Calculated properties

At the Boltzmann equation in PET-MAD, on a structure that the potential relaxed and DFT didn't level, VBO4 in I-4, tetragonal (temperature: 300) shows an off-diagonal fraction κOD/κL at 300 K (phonon Boltzmann transport, MLFF) of 4.73 %, a 4ph share of the total scattering rate of heat-carrying phonons at 300 K (phonon BTE with an ML potential) of 28.4 % and a cutoff MFP giving half of the total lattice thermal conductivity at 300 K by the BTE with a machine-learned force field of 10.7 nm.
According to r2SCAN, from the optical spectrum, Sr3Ca2Ge in P4132, cubic (wavelength: 633, thickness: 10) has a plasma frequency of the conduction electrons of 1.04 eV.